Computed values

## bare Cu(111) surface, W atom (in Cl4W; bonded to 4 Cl, and to 4 Cu of the surface) of the adsorbed product of the step WCl5 → WCl4* + Cl*, coverage 1.14 per nm²
RPBE ΔSCF on r2SCAN+rVV10 geometries results
remark: not checked against measurements; may be in another magnetic state; the product may have lower forms; less sure for a transition metal in a compound
core-level W 4f7/2 binding-energy shift (relative to W bonded to 6 F in gaseous WF6, after adding the adsorbate-free surface's work function): -8.95 eV

## (110)-oriented GaAs whose outermost Ga atoms each carry one OH and whose outermost As atoms each carry one H, W atom (in F5W; bonded to 5 F, and to O of the surface) of the adsorbed product of the step O-H* + WF6 → O-WF5* + HF, coverage 0.74 per nm²
r2SCAN ΔSCF on r2SCAN+rVV10 geometries results
remark: not checked against measurements; the surface is metastable, as it has a lower form; the product may have lower forms; less sure, as electrons probably drifted into a level that the hole pulls down; less sure for a transition metal in a compound
core-level W 4f7/2 binding-energy shift (relative to W bonded to 6 F in gaseous WF6): -4.76 eV
final-state (screening) part of the W 4f7/2 shift (relative to W bonded to 6 F in gaseous WF6): -3.02 eV

## bare W(110), W atom (in F4W; bonded to 4 F, and to W of the surface) of the adsorbed product of the step WF5* → WF4* + F* (earlier: WF6 dissociates at its bond to F), coverage 0.88 per nm²
RPBE ΔSCF on r2SCAN+rVV10 geometries results
remark: not checked against measurements; the product may have lower forms; less sure for a transition metal in a compound
core-level W 4f7/2 binding-energy shift (relative to W bonded to 6 F in gaseous WF6, after adding the adsorbate-free surface's work function): -7.68 eV